First-principles data

When Nb3Au (Pm-3n) is measured, the Debye temperature is 280 K (A15, calorimetric).
Q: What does r2SCAN give for Nb3Au (Pm-3n)?
A: The Poisson's ratio (Hill average) is 0.347, the longitudinal speed of sound in a polycrystal is 5.018 km/s, the transverse speed of sound in a polycrystal is 2.426 km/s and the elastic Debye temperature is 311.2 K.